Simulation summary

Ba2Co3N2 (Cmce) by r2SCAN meta-GGA -> CBM effective mass 0.91 m0
PdSe2 (C2/m) by r2SCAN meta-GGA -> reflectivity for light of wavelength 450 nm 50 %, reflectivity for light of wavelength 550 nm 56 %, reflectivity for light of wavelength 633 nm 54 %, reflectivity for light of wavelength 650 nm 54 %
Ca2SnS4 (Pbam) by r2SCAN meta-GGA -> conduction-band effective mass along b 0.28 m0, a-axis electron effective mass 0.39 m0, conduction-band effective mass along c 0.47 m0
HgMnTe2 (R3m) by r²SCAN+rVV10 -> tellurium 5p occupation number per atom 4.5, occupied Te 5p band centre relative to E_F -3.05 eV
Sc7BCl12 (R3) by r2SCAN meta-GGA -> largest on-site spin moment (sphere-integrated) 0.32 Bohr magnetons
LaZn2Al3 (C2/m) by r2SCAN meta-GGA -> average volume per atom 19.4 Å^3/atom
LaY2Mg9 (R-3m) by r2SCAN meta-GGA -> lanthanum 5d occupation number per atom 2.9, occupied La 5d band centre relative to E_F -1.24 eV, lanthanum 4f occupation number per atom 0.1, occupied La 4f band centre relative to E_F -0.75 eV, yttrium 4d occupation number per atom 2.4, occupied Y 4d band centre relative to E_F -1.01 eV
C6H9NO7S (P-1) by r²SCAN+rVV10 -> shortest H–O bond length 0.99 Å, shortest C–H bond length 1.08 Å, shortest O–N bond length 1.22 Å, C–C nearest-neighbor distance 1.38 Å, shortest O–S bond length 1.46 Å